DFT results

CdCu₉K₂O₂₆V₆ in Pm | r2SCAN+U | density ρ: 4.57 g/cm^3 | energy above the convex hull of competing phases: 6 meV atom⁻¹
platinum silicide (PtSi₂) in Pnnm | r²SCAN | total magnetic moment per atom: 0.0 μ_B/atom
lithium copper niobium oxide (Li₃CuNb₄O₁₂) in P1 | HSE06, on the structure from r2SCAN, of the electrons alone, at long wavelengths | HSE06 refractive index: 2.242 | Δn (HSE06): 0.100
Ag2GaBSe4 in I-4 | r2SCAN+rVV10 | density ρ: 5.88 g/cm^3 | energy above the convex hull of competing phases: 24 meV atom⁻¹ | cohesive energy per atom: 3.63 eV/atom